Calculated properties

We ran DD-PBE0 on HSE06 geometries on Zn(Al)-C(O) in α-alumina (space group R-3c, no. 167) (charge -1, spin 1, about C1 symmetry, nucleus: Al with 5 O at 1.87 to 2.01 Å and 1 C at 1.91 Å, 1.91 Å from the atom with the most spin) and found that its quadrupole coupling constant CQ(²⁷Al) is -13.7 MHz and its ∫(ρ↑ − ρ↓) dV over the atom's Voronoi cell is 0.012 electrons. We ran PBEsol on HSE06 geometries on C(N)-C(N) in wurtzite aluminum nitride (charge -1, spin 1/2, about Cs symmetry, nucleus: Al with 3 N at 1.90 to 1.91 Å and 1 C at 1.96 Å, 4.71 Å from the atom with the most spin) (remark: the sign means little, as η is near 1) and found that its quadrupole coupling constant CQ(²⁷Al) is 1.31 MHz. We ran DD-PBE0 on HSE06 geometries on Al on Hf's site next to Al on Hf's site in HfZrO4 (space group Pc) (polar orthorhombic phase, Hf and Zr in alternate (001) planes, charge -1, spin 1/2, about C1 symmetry, nucleus: Al with 5 O at 1.86 to 2.21 Å, part of the defect, 2.75 Å from the atom with the most spin) (remark: this charge is never the stable one) and found that its quadrupole coupling constant CQ(²⁷Al) is 6.76 MHz and its ∫(ρ↑ − ρ↓) dV over the atom's Voronoi cell is -0.001 electrons. When F(O)-Al(Ti) in anatase (titanium dioxide) (charge +1, spin 1/2, about C1 symmetry, nucleus: Al with 5 O at 1.84 to 1.94 Å and 1 F at 1.90 Å, part of the defect, 1.94 Å from the atom with the most spin) is calculated with r²SCAN on HSE06 geometries (remark: a lower, rearranged state exists; the sign means little, as η is near 1), the quadrupole coupling constant CQ(²⁷Al) is -3.12 MHz.